According to DFT (PBEsol), In3Ga3P2As4 [P3m1] has a C44 of 27.86 GPa, a polycrystalline Poisson's ratio ν (Hill average) of 0.275, an empirically estimated Vickers hardness of 5.095 GPa, a polycrystalline longitudinal sound velocity of 4.585 km/s, a polycrystalline transverse sound velocity of 2.556 km/s and a ΘD (elastic) of 291.6 K.

At the PET-OMat-S (machine-learned potential) level, trigonal ordered Hg0.5Zn0.5Se0.25Te0.75 [P3m1] shows a C44 of 14.25 GPa, a polycrystalline Poisson's ratio ν (Hill average) of 0.314, a polycrystalline longitudinal sound velocity of 3.072 km/s, a polycrystalline transverse sound velocity of 1.601 km/s and a ΘD (elastic) of 168.6 K.